First-principles data

Bi$_2$O$_6$S (P2$_1$/c) was studied in DFT-r2SCAN, where its G-modulus equals 18 GPa and its Young's modulus E equals 46 GPa. Within r²SCAN+rVV10, Pb$_2$TlSe$_3$ (Immm) is found to have a G-modulus of 19 GPa and a Young's modulus E of 50 GPa. Cd$_4$Au$_2$Mg$_5$ (Pbam) was studied in DFT-r2SCAN, where its G-modulus equals 27 GPa and its Young's modulus E equals 71 GPa. Within DFT-r2SCAN, PuMg$_3$N$_4$ (P2/c) is found to have a G-modulus of 79 GPa and a Young's modulus E of 202 GPa.